DFT results

Formula & System & Functional & Remark & Result \\
\hline
hydroxylated monoclinic HfO$_{2}$(001) surface (7.6 bridging OH/nm²) & surface O atom (bonded to 4 Hf; 2.8 Å below the surface's top heavy atom; one of 8 alike) & PBEsol ΔSCF on r²SCAN+rVV10 geometries & its lab check passed, but had no case like this & O 1s binding energy (referenced to the vacuum level, calibrated to one measured line) 535.78 eV; oxygen 1s core-electron binding energy shift (ΔCEBE) from the same level in the substrate 0.38 eV \\
Mo(110) surface with a 1/2 ML (2×1) oxygen overlayer in threefold sites & surface O atom (bonded to 3 Mo, and to B of the adsorbate; 0.2 Å above the adsorbate-free surface's top heavy atom; one of 2 alike) beside reacted B2H6 (split into B2H5 (on Mo and O) and H (on Mo)), 0.89 nm⁻² coverage & RPBE ΔSCF on r²SCAN+rVV10 geometries & its lab check passed, but had no case like this; other products may be lower & binding energy of the O 1s photoemission line (zero at the Fermi level, calibrated using one measured line) 531.45 eV \\
(101)-oriented α-cristobalite SiO$_{2}$ with a single-silanol surface concentration of 4.9 × 10¹⁴ cm⁻² & surface O atom (bonded to Si, and to Si of the adsorbate; 0.4 Å below the adsorbate-free surface's top heavy atom) beside the adsorbed product of the step O-Si(nPr)(OMe)2* + H2O → O-Si(nPr)(OH)(OMe)* + MeOH (earlier: Si(nPr)(OMe)3 binds at O-H and loses OMe as MeOH), 0.61 nm⁻² coverage & PBEsol ΔSCF on r²SCAN+rVV10 geometries & its lab check passed, but had no case like this; the product may have lower forms & O 1s core-level binding energy (CLBE, from the surface's pre-adsorption vacuum level, aligned to one measured peak) 537.75 eV; oxygen 1s core-electron binding energy shift (ΔCEBE) from the same level in the substrate -0.19 eV \\
hydroxylated monoclinic ZrO$_{2}$(-111) surface (4.5 bridging OH/nm²) & surface O atom (bonded to 2 H and Zr; donating an H bond to F; 0.9 Å above the adsorbate-free surface's top heavy atom) beside reacted HF (split into F (on Zr) and H (on O)), 0.75 nm⁻² coverage & PBEsol ΔSCF on r²SCAN+rVV10 geometries & its lab check passed, but had no case like this; other products may be lower & O 1s core-level binding energy (CLBE, from the surface's pre-adsorption vacuum level, aligned to one measured peak) 538.25 eV; oxygen 1s core-electron binding energy shift (ΔCEBE) from the same level in the substrate 3.42 eV \\
NH$_{2}$- and NH-covered beta-phase Si$_{3}$N$_{4}$(0001) (6.0 and 6.0 per nm², respectively) & O atom (in C10H14IrO4; bonded to C and Ir; one of 4 alike) of the adsorbed product of the step N-H* + Ir(acac)3 → N-Ir(acac)2* + Hacac, 0.67 nm⁻² coverage & HSE06 ΔSCF on r²SCAN+rVV10 geometries & its lab check passed, but had no case like this; the product may have lower forms; less sure, as electrons probably drifted into a level that the hole pulls down & O 1s core-level binding energy (CLBE, from the surface's pre-adsorption vacuum level, aligned to one measured peak) 536.03 eV \\
La-doped HfO2/SiO2 on Si(001) & mean line of the regular O atoms inside the amorphous SiO2 on the channel's upper face in a stack & PBEsol ΔSCF on HSE06 geometries & one small model of the interface & depth of the O 1s core level below the Si valence band maximum, calibrated using one measured XPS peak 532.57 eV \\
(0001)-oriented α-Al$_{2}$O$_{3}$ with its surface hydroxylated to 15.3 bridging OH per nm² & surface O atom (bonded to 2 Al, and to Hf of the adsorbate; accepting an H bond from O; level with the adsorbate-free surface's top heavy atom) beside the adsorbed product of the step O-Hf(NEtMe)3* + H2O → O-Hf(NEtMe)2(OH)* + HNEtMe (earlier: Hf(NEtMe)4 binds at O-H and loses NEtMe as HNEtMe), 0.73 nm⁻² coverage & r²SCAN ΔSCF on r²SCAN+rVV10 geometries & its lab check passed, but had no case like this; the product may have lower forms & O 1s core-level binding energy (CLBE, from the surface's pre-adsorption vacuum level, aligned to one measured peak) 533.53 eV; oxygen 1s core-electron binding energy shift (ΔCEBE) from the same level in the substrate -0.71 eV; O 1s BE shift from the substrate line (initial-state part only) -0.58 eV; O 1s final-state shift vs. the substrate line -0.13 eV \\
orthorhombic Hf0.5Zr0.5O2 between TiN(111) electrodes with 5.6 more O per nm² & O atom (bonded to 2 Hf at 2.14 to 2.29 Å and 3 Ti at 2.17 to 2.47 Å; 1.5 Å outside the electrode's outer plane that the polarization points towards) in a stack & PBEsol ΔSCF on r²SCAN geometries & atoms' shifts narrowly missed their lab check; one small model of the interface; the oxide has a head-to-head domain wall; the oxide's binding energies are probably too high & oxygen 1s photoelectron binding energy E$_{b}$ below the Fermi level, calibrated to one experimental reference line 531.75 eV \\
SiO$_{2}$-on-GaN heterostructure with (1-100) substrate orientation & mean line of the regular O atoms inside the amorphous SiO2 in a stack & PBEsol ΔSCF on HSE06 geometries & one small model of the interface & O 1s core-level energy below the GaN valence band maximum, with one-point calibration to experiment 530.69 eV \\
silicon (100) surface (2×1) whose dimers each carry one hydrogen atom and one OH group, with all the groups on the same side of the row & surface O atom (bonded to Si, and to Mo of the adsorbate; level with the adsorbate-free surface's top heavy atom; one of 2 alike) beside the adsorbed product of the step O-H* + O-MoO2Cl* → (O)2MoO2* + HCl (earlier: MoO2Cl2 binds at O-H and loses Cl as HCl), 0.85 nm⁻² coverage & HSE06 ΔSCF on r²SCAN+rVV10 geometries & its lab check passed, but had no case like this; the product may have lower forms; less sure, as electrons probably drifted into a level that the hole pulls down & O 1s core-level binding energy (CLBE, from the surface's pre-adsorption vacuum level, aligned to one measured peak) 535.78 eV \\
a-Al$_{2}$O$_{3}$ between two TiN(001) contacts (5.2 extra O/nm²) & O atom (bonded to 1 Ti at 1.79 Å and 2 Al at 1.93 to 1.97 Å; 3.0 Å from the defect's centre; 1.9 Å into the amorphous Al2O3 from the electrode's outer plane) at O on N's site (in the electrode's outer plane) in a stack & r²SCAN ΔSCF & atoms' shifts narrowly missed their lab check; one small model of the interface; the stack has a lower, rebuilt form; the oxide's binding energies are probably too high & oxygen 1s photoelectron binding energy E$_{b}$ below the Fermi level, calibrated to one experimental reference line 530.07 eV \\
W(110)/m-HfO$_{2}$(010)/W(110) (+5.6 O/nm²) & O atom (bonded to 2 Hf at 2.02 to 2.05 Å and 1 W at 2.05 Å; 1.9 Å into the monoclinic HfO2(010) from the electrode's outer plane) in a stack & r²SCAN ΔSCF & atoms' shifts narrowly missed their lab check; one small model of the interface; the oxide's binding energies are probably too high & oxygen 1s photoelectron binding energy E$_{b}$ below the Fermi level, calibrated to one experimental reference line 530.80 eV \\
anatase TiO$_{2}$(001) hydroxylated to 4.7 terminal OH groups/nm² & surface O atom (bonded to Ti; accepting an H bond from N, accepting 2 H bonds from O; 0.3 Å below the adsorbate-free surface's top heavy atom) beside reacted SiMe3(NMe2) (turned into C5H16NSi (with H from the slab, with no bond to the surface)), 0.78 nm⁻² coverage & PBEsol ΔSCF on r²SCAN+rVV10 geometries & its lab check passed, but had no case like this; the real surface's full reconstruction is left out; other products may be lower & O 1s core-level binding energy (CLBE, from the surface's pre-adsorption vacuum level, aligned to one measured peak) 535.47 eV; oxygen 1s core-electron binding energy shift (ΔCEBE) from the same level in the substrate -0.22 eV \\
orthorhombic Hf$_{0.5}$Zr$_{0.5}$O$_{2}$ capacitor with W(001) electrodes and 6.0 excess oxygen atoms per nm² & O atom (bonded to 2 W at 2.03 to 2.17 Å and 2 Zr at 2.13 to 2.20 Å; 2.4 Å from the defect's centre; 1.5 Å outside the electrode's outer plane that the polarization points towards) at interstitial H (0.4 Å outside the electrode's outer plane that the polarization points towards) in a stack & PBEsol ΔSCF on r²SCAN geometries & atoms' shifts narrowly missed their lab check; one small model of the interface; the stack has a lower, rebuilt form; the oxide's binding energies are probably too high & oxygen 1s photoelectron binding energy E$_{b}$ below the Fermi level, calibrated to one experimental reference line 531.08 eV \\
amorphous InGaZnO$_{4}$ with a surface OH density of 6.9 nm⁻² & surface O atom (bonded to Ga, Zn and In, and to Zn of the adsorbate; 2.1 Å below the adsorbate-free surface's top heavy atom) beside the adsorbed product of the step O-ZnEt* + H2O → O-Zn(OH)* + C2H6 (earlier: ZnEt2 binds at O-H and loses Et as C2H6), 0.86 nm⁻² coverage & r²SCAN ΔSCF on r²SCAN+rVV10 geometries & its lab check passed, but had no case like this; one small patch, and a learned potential made the glass; the surface is metastable, as it has a lower form; the product may have lower forms & O 1s core-level binding energy (CLBE, from the surface's pre-adsorption vacuum level, aligned to one measured peak) 535.03 eV; oxygen 1s core-electron binding energy shift (ΔCEBE) from the same level in the substrate 0.48 eV; O 1s BE shift from the substrate line (initial-state part only) 0.29 eV; O 1s final-state shift vs. the substrate line 0.19 eV \\
HfO$_{2}$/SiO$_{2}$ (both amorphous) between (001)-oriented TiN electrodes with O added at an areal density of 1.7 nm⁻² & O atom (bonded to 2 Hf at 2.09 to 2.31 Å, 1 Ti at 2.19 Å and 1 La at 2.34 Å; bonded to the added La; 2.1 Å into the amorphous HfO2 from the electrode's outer plane) at La on Hf's site (2.9 Å into the amorphous HfO2 from the electrode's outer plane) in a stack & LAK ΔSCF on r²SCAN geometries & atoms' shifts narrowly missed their lab check; one small model of the interface; includes a wider rearrangement of the stack; the oxide's binding energies are probably too high & oxygen 1s photoelectron binding energy E$_{b}$ below the Fermi level, calibrated to one experimental reference line 530.63 eV \\
gaseous dicarbonyl(cyclopentadienyl)cobalt (CoCp(CO)2) & O atom (bonded to C; one of 2 alike), isolated molecule & HSE06 ΔSCF on r²SCAN+rVV10 geometries & - & O 1s binding energy (referenced to the vacuum level, calibrated to one measured line) 539.10 eV; O 1s chemical shift referenced to the oxygen atom bonded to 2 H in the free H$_{2}$O molecule -0.80 eV \\
clean MgO(100) slab & surface O atom (bonded to 5 Mg, and to Si of the adsorbate; 0.2 Å above the adsorbate-free surface's top heavy atom) beside intact adsorbed SiF4, 0.71 nm⁻² coverage & PBEsol ΔSCF on r²SCAN+rVV10 geometries & its lab check passed, but had no case like this & O 1s core-level binding energy (CLBE, from the surface's pre-adsorption vacuum level, aligned to one measured peak) 536.37 eV; oxygen 1s core-electron binding energy shift (ΔCEBE) from the same level in the substrate 2.33 eV \\
bare wurtzite ZnO(10-10) & surface O atom (bonded to 3 Zn, and to Hf of the adsorbate; 1.0 Å below the adsorbate-free surface's top heavy atom; one of 2 alike) beside the adsorbed product of the step HfCl3* → HfCl2* + Cl* (earlier: HfCl4 dissociates at its bond to Cl), coverage 0.75 per nm² & PBEsol ΔSCF on r²SCAN+rVV10 geometries & its lab check passed, but had no case like this; the product may have lower forms & O 1s core-level binding energy (CLBE, from the surface's pre-adsorption vacuum level, aligned to one measured peak) 535.89 eV; oxygen 1s core-electron binding energy shift (ΔCEBE) from the same level in the substrate 0.27 eV \\
bare cubic TaN(100), distorted & O atom (bonded to Ta of the surface) of reacted N2O (split into N2 (on Ta) and O (on Ta)), coverage 0.65 per nm² & PBEsol ΔSCF on r²SCAN+rVV10 geometries & its lab check passed, but had no case like this; the thin slab distorts; the surface is metastable, as it has a lower form; the slab is probably too thin, so it may be 0.4 eV off; other products may be lower & binding energy of the O 1s photoemission line (zero at the Fermi level, calibrated using one measured line) 530.10 eV \\
AlN(0001) with 75% OH and 25% H$_{2}$O on the top-layer Al sites & surface O atom (bonded to H and Al; accepting an H bond from O, donating an H bond to Cl; level with the adsorbate-free surface's top heavy atom) beside intact adsorbed HfCl4, 1.00 nm⁻² coverage & HSE06 ΔSCF on r²SCAN+rVV10 geometries & its lab check passed, but had no case like this; the slab has an unscreened polarization field; the surface is metastable, as it has a lower form; the slab's own field lowers the top's lines by roughly 0.55 eV against the substrate's; at best metastable, as a reacted form is lower; a bond of the surface opens & O 1s core-level binding energy (CLBE, from the surface's pre-adsorption vacuum level, aligned to one measured peak) 536.12 eV \\
GaAs(110), with one OH on each top Ga and one H on each top As & surface O atom (bonded to Ga, and to Hf of the adsorbate; level with the adsorbate-free surface's top heavy atom) beside the adsorbed product of the step O-H* + Hf(NMe2)4 → O-Hf(NMe2)3* + HNMe2, coverage 0.74 per nm² & HSE06 ΔSCF on r²SCAN+rVV10 geometries & its lab check passed, but had no case like this; the surface is metastable, as it has a lower form; the product may have lower forms & O 1s core-level binding energy (CLBE, from the surface's pre-adsorption vacuum level, aligned to one measured peak) 534.30 eV \\
0.25 ML O(hcp)/Ru(0001)-(2×2) & surface O atom (bonded to H and 2 Ru; donating an H bond to O; 0.5 Å above the adsorbate-free surface's top heavy atom) beside reacted MeSO3H (split into CH3O3S (on Ru) and H (on O)), 0.99 nm⁻² coverage & PBEsol ΔSCF on r²SCAN+rVV10 geometries & its lab check passed, but had no case like this; other products may be lower & binding energy of the O 1s photoemission line (zero at the Fermi level, calibrated using one measured line) 530.80 eV \\
bare rutile SnO2(110) & surface O atom (bonded to 2 Sn; level with the surface's top heavy atom; one of 6 alike) & PBEsol ΔSCF on r²SCAN+rVV10 geometries & its lab check passed, but had no case like this & O 1s binding energy (referenced to the vacuum level, calibrated to one measured line) 535.47 eV; oxygen 1s core-electron binding energy shift (ΔCEBE) from the same level in the substrate -1.36 eV \\
pristine Pt(111) & O atom (in ClMoO2; bonded to Mo) of the adsorbed product of the step MoO2Cl2 → MoO2Cl* + Cl*, 0.94 nm⁻² coverage & r²SCAN ΔSCF on r²SCAN+rVV10 geometries & its lab check passed, but had no case like this; the program warned about the relaxation's electronic state; the product may have lower forms & binding energy of the O 1s photoemission line (zero at the Fermi level, calibrated using one measured line) 529.69 eV \\
bare Ir(111) & O atom (in C4MoO4; bonded to C; O-C 1.14 Å; one of 2 alike) of reacted Mo(CO)6 (split into C4MoO4 (on Ir) and 2 × CO (on Ir)), coverage 0.98 per nm² & RPBE ΔSCF on r²SCAN+rVV10 geometries & its lab check passed, but had no case like this; other products may be lower & binding energy of the O 1s photoemission line (zero at the Fermi level, calibrated using one measured line) 531.93 eV \\
clean TiN(100) slab & O atom (bonded to C, and to Ti of the surface) of intact adsorbed tBuCOOH, 0.86 nm⁻² coverage & RPBE ΔSCF on r²SCAN+rVV10 geometries & its lab check passed, but had no case like this; at best metastable, as a reacted form is lower; the hole is probably overscreened in this small cell & binding energy of the O 1s photoemission line (zero at the Fermi level, calibrated using one measured line) 531.22 eV \\
bare, unpassivated NiSi(010) (space group No. 62, Pnma setting, b shortest) & O atom (bonded to C, and to Si of the surface) of intact adsorbed acetone, 0.89 nm⁻² coverage & RPBE ΔSCF on r²SCAN+rVV10 geometries & its lab check passed, but had no case like this; the thin slab distorts; the surface is metastable, as it has a lower form & binding energy of the O 1s photoemission line (zero at the Fermi level, calibrated using one measured line) 530.92 eV \\
hydroxylated bixbyite Y$_{2}$O$_{3}$(111) surface with 3.1 bridging OH groups per nm² & surface O atom (bonded to 4 Y; 1.8 Å below the surface's top heavy atom; one of 12 alike) & PBEsol ΔSCF on r²SCAN+rVV10 geometries & its lab check passed, but had no case like this & O 1s binding energy (referenced to the vacuum level, calibrated to one measured line) 533.05 eV; oxygen 1s core-electron binding energy shift (ΔCEBE) from the same level in the substrate -0.10 eV \\